Simulation summary

When YZn10Al2 (Fmmm) is calculated with r²SCAN (remark: metallic, and in good metals electrons carry most of the heat), the electronic heat conductivity λ<sub>e</sub> at 300 K by the Wiedemann–Franz–Lorenz law is 41 W/mK, the Pugh's ductility index (B/G) is 1.59, the v<sub>l</sub> is 5.06 km/s, the transverse speed of sound is 2.96 km/s, the Debye sound velocity v<sub>D</sub> is 3.29 km/s, the Debye temperature is 392 K and the lower limit of lattice thermal conductivity is 0.98 W/mK.